Calculated properties

## am-InGaZnO4, 10 non-hydroxyl O atoms (those within 4 Å of the defect) at interstitial H (charge -1; as a hydroxyl; nearest metals Ga at 2.5 Å, Zn at 2.7 Å, In at 3.0 Å, In at 3.2 Å and Zn at 3.6 Å)
DFT-r2SCAN results
remark: not checked against measurements; a learned potential made the glass; metals trap two of the electrons, and in HSE06 such forms are almost never as stable as charge +1; includes a lasting rearrangement of the glass; without the cell's charged background, about 0.2 eV higher per unit of positive charge
initial-state ⟨E_B(defect) − E_B(no defect)⟩ for the O 1s level of the same atoms: 0.03 eV